La4SbO4Cl (space group Cmmm) / r2SCAN / net magnetic moment 0.00 μB per atom
NbNiB (space group Pnma) / r2SCAN / net magnetic moment 0.00 μB per atom
Re2BeB2 (space group P4/mbm) / r2SCAN / net magnetic moment 0.00 μB per atom
Na3SnBi2 (space group Fmm2) / r2SCAN+rVV10 / net magnetic moment 0.00 μB per atom
NaLuF4 (sodium lutetium tetrafluoride) (space group P3) / r2SCAN / net magnetic moment 0.00 μB per atom
MgTi2O5 (magnesium dititanate) (space group C2/c) / r2SCAN / net magnetic moment 0.00 μB per atom
Sr2Hf2(O2)F10 (space group C2/m) / r2SCAN+rVV10 / net magnetic moment 0.00 μB per atom
Hf5O2S8 (space group C2/m) / r2SCAN+rVV10 / net magnetic moment 0.00 μB per atom